Calculated properties

| compound | space group | system | theory | result |
|---|---|---|---|---|
| ThP2 | No. 129 | - | MACE-MPA-0 (machine-learned potential) | lowest q = 0 optical phonon frequency ν_opt (minus sign if imaginary) -259.1 cm^-1 |
| Sr2RuNbO6 | I4/m | - | MACE-MPA-0 (machine-learned potential) | lowest q = 0 optical phonon frequency ν_opt (minus sign if imaginary) -45.02 cm^-1 |
| InS | No. 160 | - | PET-OMAD-S+D3(BJ) (machine-learned potential) | lowest q = 0 optical phonon frequency ν_opt (minus sign if imaginary) 42.06 cm^-1 |
| Ge7C | No. 215 | - | SevenNet-l3i5 (machine-learned potential) | lowest q = 0 optical phonon frequency ν_opt (minus sign if imaginary) 68.53 cm^-1 |
| MoAl2 | No. 123 | biaxially strained by -0.75% in the (001) plane | EAM (force field) | lowest q = 0 optical phonon frequency ν_opt (minus sign if imaginary) -56.60 cm^-1 |
| K2Cu2SeTe | No. 99 | - | DFT-PBEsol | lowest q = 0 optical phonon frequency ν_opt (minus sign if imaginary) -25.37 cm^-1 |
| W2Mo | No. 164 | biaxially strained by +0.75% in the (0001) plane | EAM (force field) | lowest q = 0 optical phonon frequency ν_opt (minus sign if imaginary) 140.0 cm^-1 |
| InAlAsSb | No. 156 | (10-10)-plane biaxial strain: +1.5%, cell clamped out of plane | DFT-PBEsol | lowest q = 0 optical phonon frequency ν_opt (minus sign if imaginary) 44.26 cm^-1 |
| AuCu3-type ThSn3 | - | biaxially strained by -2% in the (001) plane | DFT (r2SCAN) | lowest q = 0 optical phonon frequency ν_opt (minus sign if imaginary) 67.32 cm^-1 |
| InGa3Al2P6 | Cm | - | PET-MAD-S 1.6 (machine-learned potential) | lowest q = 0 optical phonon frequency ν_opt (minus sign if imaginary) 61.58 cm^-1 |
| Hf2Ti2CN3 | No. 160 | - | PET-OMAD-S (machine-learned potential) | lowest q = 0 optical phonon frequency ν_opt (minus sign if imaginary) 94.43 cm^-1 |
| rock salt TaC | - | [001] axis strained by +3%, remaining dimensions unchanged | DFT-PBEsol | lowest q = 0 optical phonon frequency ν_opt (minus sign if imaginary) 461.5 cm^-1 |
| Ba2ZrTiO6 | No. 99 | +2% [100] uniaxial strain | DFT (LDA) | lowest q = 0 optical phonon frequency ν_opt (minus sign if imaginary) 87.76 cm^-1 |
| InAl2BP4 | No. 156 | - | GFN1-xTB (tight binding) | lowest q = 0 optical phonon frequency ν_opt (minus sign if imaginary) 42.01 cm^-1 |
| Hf2Si | No. 166 | at the lattice parameters of Ti2Si | DFT-PBE | lowest q = 0 optical phonon frequency ν_opt (minus sign if imaginary) 166.7 cm^-1 |
| half-Heusler CuCdSb | - | - | PET-OMat-S (machine-learned potential) | lowest q = 0 optical phonon frequency ν_opt (minus sign if imaginary) 98.06 cm^-1 |
| Pb2SSe | P2/m | +1% biaxial strain in the (010) plane | PET-MAD-S 1.6 (machine-learned potential) | lowest q = 0 optical phonon frequency ν_opt (minus sign if imaginary) -31.04 cm^-1 |
| TiCoNi2Al4 | No. 6 | - | PET-OMat-S (machine-learned potential) | lowest q = 0 optical phonon frequency ν_opt (minus sign if imaginary) 87.10 cm^-1 |
| YSi2TaO8 | No. 119 | - | MACE-MPA-0 (machine-learned potential) | lowest q = 0 optical phonon frequency ν_opt (minus sign if imaginary) 133.4 cm^-1 |
| elpasolite Cs2NaBiF6 | - | - | SevenNet-l3i5 (machine-learned potential) | lowest q = 0 optical phonon frequency ν_opt (minus sign if imaginary) 38.09 cm^-1 |
| Mg2Sn2GeO8 | No. 12 | - | MACE-MPA-0 (machine-learned potential) | lowest q = 0 optical phonon frequency ν_opt (minus sign if imaginary) 71.88 cm^-1 |
| wurtzite CuCl | P63mc | - | GFN1-xTB (tight binding) | lowest q = 0 optical phonon frequency ν_opt (minus sign if imaginary) 50.83 cm^-1 |
| Bi2RuFeO6 | No. 123 | - | CHGNet 0.3.0 (machine-learned potential) | lowest q = 0 optical phonon frequency ν_opt (minus sign if imaginary) -259.9 cm^-1 |
| Li2CuCl3 | No. 164 | - | DFT-PBEsol | lowest q = 0 optical phonon frequency ν_opt (minus sign if imaginary) 48.22 cm^-1; relative permittivity ε_r (electronic contribution, averaged over directions) 3.882 |
| Ge3C | No. 156 | - | PBE+D3(BJ) | lowest q = 0 optical phonon frequency ν_opt (minus sign if imaginary) 49.72 cm^-1 |
| InGa5Al2As8 | No. 8 | - | PET-OMat-S+D3(BJ) (machine-learned potential) | lowest q = 0 optical phonon frequency ν_opt (minus sign if imaginary) 35.78 cm^-1 |
| Pb3S2Se | P-3m1 | - | PET-MAD-S 1.6 (machine-learned potential) | lowest q = 0 optical phonon frequency ν_opt (minus sign if imaginary) 40.04 cm^-1 |
| YSc4N5 | I4/mmm | - | PET-OMat-S (machine-learned potential) | lowest q = 0 optical phonon frequency ν_opt (minus sign if imaginary) 126.2 cm^-1 |
| YZrNO2 | No. 51 | - | MACE-MPA-0 (machine-learned potential) | lowest q = 0 optical phonon frequency ν_opt (minus sign if imaginary) -280.9 cm^-1 |
| Hg2Sn | No. 225 | - | DFT-PBEsol | lowest q = 0 optical phonon frequency ν_opt (minus sign if imaginary) 61.13 cm^-1 |
| TiSi | No. 65 | biaxially strained by +0.75% in the (001) plane | DFT (r2SCAN) | lowest q = 0 optical phonon frequency ν_opt (minus sign if imaginary) 145.3 cm^-1 |
| ordered Sn0.25Ge0.375Si0.375 | No. 156 | under 4 GPa | GFN1-xTB (tight binding) | lowest q = 0 optical phonon frequency ν_opt (minus sign if imaginary) 12.94 cm^-1 |